Calculated properties

At the r2SCAN+rVV10 level, Au3Rb2 (space group Immm) shows a volumetric mass density of 8.92 g/cm^3, an energy above the convex hull of competing phases of -32 meV/atom, an E_coh of 2.88 eV per atom and a total density of states (TDOS) at E_F of 0.19 per eV per atom.